Simulation summary

a learned potential, on slabs that it relaxed and DFT didn't predicts that orthorhombic CuMgF<sub>4</sub> (Cmmm, orthorhombic) has an average surface energy of the equilibrium crystal shape from slabs relaxed with a machine-learned potential rather than DFT of 0.51 J/m2, a surface area share of the dominant form in the equilibrium morphology (slabs relaxed by ML potential, not DFT) of 50 %, a flatness of the Wulff construction from slabs optimized with a machine-learned interatomic potential and not with DFT of 1.02, an equilibrium crystal shape (ECS) elongation from MLFF-relaxed slabs without DFT relaxation of 1.21 and an equilibrium morphology sphericity (slabs optimised by ML potential, not by DFT) of 0.92.